Computed values

Calculations on GePbS4 (No. 14) with DFT-r2SCAN yield a density of 3.98 g/cm³, an energy above competing phases of 94 meV/atom and a cohesive energy of 3.45 eV/atom.

With DFT-r2SCAN, we obtain for O2Ti (No. 61) a density of 4.71 g/cm³, an energy above competing phases of 71 meV/atom and a cohesive energy of 6.71 eV/atom. Experiment gives O2Ti (rutile, P42/mnm) a density of 4.23 g/cm³ (natural mineral) and a cohesive energy of 6.62 eV per atom.

With r2SCAN+U+rVV10, we obtain for CrCuO4 (No. 62) a density of 4.18 g/cm³ and an energy above competing phases of -26 meV/atom.

Calculations on B7ClCu16In8PbSe31 (No. 1) with r2SCANh yield a density of 5.77 g/cm³ and an energy above competing phases of 52 meV/atom.

With r2SCAN+rVV10, we obtain for LT-GePtTi a density of 10.05 g/cm³, an energy above competing phases of -211 meV/atom and a cohesive energy of 5.99 eV/atom.

Calculations on Bi2Sr9Te6 (No. 162) with r2SCAN+rVV10 yield a density of 4.77 g/cm³, an energy above competing phases of 86 meV/atom and a cohesive energy of 3.91 eV/atom.

Calculations on GeSe4Sn3 (No. 26) (spin-paired calculation) with r2SCAN+rVV10 yield a density of 5.86 g/cm³ and a cohesive energy of 3.54 eV/atom.

Calculations on AlO6Sm3 (No. 148) with r2SCAN+rVV10 yield a density of 6.88 g/cm³ and an energy above competing phases of 109 meV/atom.

With r2SCAN+rVV10, we obtain for Gd(C2H3O2)2(HCO2)·2H2O (No. 11) a density of 2.53 g/cm³, an energy above competing phases of 74 meV/atom and a cohesive energy of 4.78 eV/atom.

With r2SCANh, we obtain for Ge3O24P6SnSr2 (No. 2) a density of 4.06 g/cm³ and an energy above competing phases of 12 meV/atom.

With r2SCAN+rVV10, we obtain for Ba3Pd2Te (No. 65) a density of 5.73 g/cm³, an energy above competing phases of 140 meV/atom, a cohesive energy of 3.95 eV/atom and a states at Fermi level of 0.18 per eV per atom.

With DFT-r2SCAN, we obtain for ScRh3Ge2 (P-3m1) a density of 9.24 g/cm³, an energy above competing phases of 77 meV/atom, a cohesive energy of 5.45 eV/atom and a states at Fermi level of 0.55 per eV per atom.